Simulation summary

Crystal & Case & Functional & Remark & Result \\
\hline
glassy SiO_x at x = 1.75 (Si40O70 structural model) & reaction Si-Si + NH3 → Si-NH2 + H-Si of one molecule with one Si-Si bond, a single Si–Si bond, 2.3 Å, chosen for a low product, whose attacked Si has 3 O and 1 Si nearest neighbours and whose leaving Si has 3 O and 1 Si at angles of 110°, 110° and 111° to it & r2SCAN+rVV10 & the glass is a bond-switching model; other bonds change too & zero-point energy correction to the transition-state energy relative to the free gas and the empty glass -0.01 eV \\
amorphous-phase Nb2O5 & reaction Nb-O + CH3OH → Nb-OCH3 + H-O of one molecule with one Nb-O bond, single typical site: bond length 2.15 Å, Nb under attack with 6 O neighbors, departing O with 3 Nb neighbors and angles to the bond of 118° and 131° & r2SCAN+rVV10 & a learned potential made the glass; other bonds change too; the attacked bond doesn't fully break & zero-point energy correction to the transition-state energy relative to the free gas and the empty glass 0.08 eV; ΔE_ZPE for the reaction (starting from the free gas and the empty glass) 0.12 eV \\
amorphous Zr2Al2O7 & reaction Al-O + H2 → Al-H + H-O of one molecule with one Al-O bond, at one 1.83 Å bond picked as typical, with the attacked Al bonded to 5 O, and the leaving O to 2 Al and 1 Zr at angles of 105° and 152° to the bond & r2SCAN+rVV10 & a learned potential made the glass; other bonds change too & zero-point energy correction to the transition-state energy relative to the free gas and the empty glass 0.14 eV; ΔE_ZPE for the reaction (starting from the free gas and the empty glass) 0.26 eV \\
amorphous CaMgSi2O6 & reaction Ca-O + NH3 → Ca-NH2 + H-O of one molecule with one Ca-O bond, at one 2.41 Å bond picked as typical, with the attacked Ca bonded to 7 O, and the leaving O to 1 Si and 3 Ca at angles of 98°, 101° and 161° to the bond & r2SCAN+rVV10 & a learned potential made the glass; other bonds change too; the attacked bond doesn't fully break; includes a lasting rearrangement of the glass & zero-point energy correction to the transition-state energy relative to the free gas and the empty glass 0.08 eV; ΔE_ZPE for the reaction (starting from the free gas and the empty glass) 0.10 eV \\